{"compound": "LiFe2F6", "space_group": "P42nm", "method": "r2SCAN+U shifted to the HSE06 gap", "refractive index at 589 nm (across c)": 1.61, "refractive index at 589 nm (along c)": 1.57}
{"compound": "ScZr2NbC4", "space_group": "P2/m", "method": "r2SCAN", "remark": "metallic, and in good metals electrons carry most of the heat", "bulk over shear modulus": 1.35, "longitudinal sound speed [km/s]": 8.67, "transverse sound speed [km/s]": 5.29, "mean sound speed [km/s]": 5.84, "Debye temperature [K]": 752, "minimum lattice thermal conductivity [W/(m K)]": 2.0}
{"compound": "CaEu(OH)2I2", "space_group": "Cm", "method": "r2SCAN", "electron mass (at 10° from the normal to the bc plane) [m_e]": 0.32, "electron mass (along b) [m_e]": 0.33, "electron mass (at 10° from c) [m_e]": 0.34}
{"compound": "Mg4TiIn5", "space_group": "P4/mmm", "method": "r2SCAN", "states at the Fermi level [per eV per atom]": 0.45}